[r2SCAN on HSE06 geometries] ferroelectric orthorhombic HfO2, defect pair of scandium incorporated on the hafnium sublattice and fluorine incorporated on the oxygen sublattice, charge -1, spin 1/2, on the O site with 3 Hf at a mean 2.10 Å, about C1 symmetry, nucleus: Sc with 6 O at 2.11 to 2.36 Å and 1 F at 2.14 Å, part of the defect, 3.89 Å from the atom with the most spin (remark: not checked against measurements; this charge is never the stable one; the electron may be partly the host's own): CQ(⁴⁵Sc) = 13.6 MHz
[r2SCAN with semicore states] amorphous In-Zn mixed oxide with a molar In-to-Zn ratio of 2:1, O atom (bonded to 2 In and 2 Zn at 1.92 to 2.23 Å), pristine, quenched model 7 (remark: such values missed their lab check; a learned potential made the glass): ¹⁷O C_Q = 1.98 MHz